Compound  Symmetry  System  Functional  Remark  Result  experimental value
ZrTaCu<sub>2</sub> intermetallic  #99  (001) plane strained biaxially by +3%  EAM (force field)  -  volume 16 Å3/atom  -
Ba2LaMnO5  P21  -  PBE+U  -  net spin moment 0.4 μ_B/atom  -
ordered In<sub>0.25</sub>Ga<sub>0.75</sub>S  #156  -  PET-OMat-S+D3(BJ) (machine-learned potential)  without LO-TO splitting  maximum zone-center phonon frequency (no LO-TO splitting) 343 cm⁻¹  -
ordered AlP<sub>0.5</sub>As<sub>0.5</sub>  #160  -  PW91  -  CBM effective mass 0.33 m₀  -
TiO<sub>2</sub> (titanium oxide)  #180  -  DFT (PBEsol)  doubtful  directional harmonic mean hole mass ⟨1/m<sub>h</sub>*⟩⁻¹ 1.657 m₀  TiO2 (anatase, I41/amd): hole mass 0.8 m_e (298 K)
InNbO<sub>4</sub> (indium niobium oxide)  #12  -  DFT (PBEsol)  doubtful  CBM effective mass 3.32 m₀  -
1T-TiSe2  P-3m1  -3.6% biaxial strain in the (0001) plane, other dimensions held  DFT-LDA  -  average DOS within approximately ±0.2 eV of the Fermi level 0.332 states/eV per atom; Fermi velocity averaged over the Fermi surface 5.204 10⁵ m/s; strain energy 27.81 meV/atom; direction-averaged in-plane stress σ<sub>ip</sub> (positive for tension) -6.676 GPa  -
WCu intermetallic  #51  -  DFT (r2SCAN)  doubtful: it includes the strain energy of another functional's geometry  E<sub>form</sub> 0.4 eV atom⁻¹  -
KScTi2O6  Amm2  -  LAK  -  CBM effective mass 1.90 m₀  -
AlIn2GaAs4  P-42m  -0.8% uniaxial strain along [001]  DFT (r2SCAN)  without LO-TO splitting  maximum zone-center phonon frequency (no LO-TO splitting) 340 cm⁻¹  -
CsNbO<sub>3</sub> (cesium niobium oxide)  #38  -  DFT (PBE)  doubtful  directional harmonic mean hole mass ⟨1/m<sub>h</sub>*⟩⁻¹ 3.777 m₀  -
TiRhCoAl intermetallic  #99  -  DFT (PBE)  doubtful  ħω_p,c 2.133 eV  -
Na2SrSnO4  P-6m2  +1.6% uniaxial strain along [0001]  HSE06@PBE  -  calculated minimum direct energy gap 2.507 eV  -
SmHfSi (samarium hafnium silicide)  #139  -  DFT (PBE)  -  volume 24 Å3/atom  -
HfTiS2Se2  -  sheet, +0.8% biaxial strain in its plane  HSE03  -  ionization potential (IP) 6.1 eV  -
RhCoAl<sub>4</sub> intermetallic  #123  -  DFT (PBEsol)  -  E<sub>form</sub> -0.6 eV atom⁻¹  -